First-principles data

rev-vdW-DF2 gives interstitial S in the subsurface of Co/Si-terminated CoSi<sub>2</sub>(110) (1.2 S nm⁻², minimum-energy site for 2.15 Å ≤ depth ≤ 4.3 Å) (remark: a host atom moved far off its site) a frequency ν of the softest of the three localized S modes with the host held fixed of 259 cm^-1, a middle of the three vibrational frequencies of S (host atoms fixed) of 266 cm^-1 and a largest of the three sulfur vibration frequencies in the rigid-lattice approximation of 447 cm^-1.